Task: estimate the r2SCAN meta-GGA result for Ge4SiC5 (space group Cm) (+1.5% uniaxial strain along [010], other dimensions held).
Answer: ⟨d_NN⟩ 1.850 Å, minimum first-shell coordination distance d_min of Ge 1.978 Å and longest Ge–neighbour distance in the first coordination sphere 2.029 Å

Task: estimate the DFT (PBEsol) result for CaAl2S4 (space group I422) (+1.6% uniaxial strain along [100], other dimensions held).
Answer: ⟨d_NN⟩ 2.371 Å, minimum first-shell coordination distance d_min of Ca 3.014 Å and longest Ca–neighbour distance in the first coordination sphere 3.062 Å